Calculated properties

PBEsol run on InGa2Al3As4Sb2 in Cm, -1.5% uniaxial strain along [100] finished: atomic volume = 25.4 Å^3/atom
PBEsol run on Pd3W2Nb in P4/mmm finished: atomic volume = 15.1 Å^3/atom
PET-OMAD-S (machine-learned potential) run on RuWN in P2/m finished: atomic volume = 11.4 Å^3/atom
r2SCAN run on CsRbAgSb in Ama2 finished: atomic volume = 40.5 Å^3/atom